Simulation summary

At the r²SCAN level, a (100)-oriented surface of Al4Au3AgY2 in No. 115 (terminated by YAu2Al2 over YAgAuAl2) shows an electron work function of 4.27 eV.